Simulation summary

We ran PBEsol on rescaled r2SCAN geometries on a free-standing 0.68 nm thick (110) film of Ir in Fm-3m (5 atomic layers, 300 K, current along [1-10]) (remark: not checked against measurements; functionals differ widely on its moments) and found that its width-normalized ballistic conductance is 15.4 G₀/nm, its area-normalized ballistic conductance is 1.76 ×10¹⁵ S/m², its ratio of ballistic conductance per cross-sectional area to that of the bulk is 0.862 and its conductivity ratio σ/σ_bulk assuming equal, constant relaxation times is 0.540.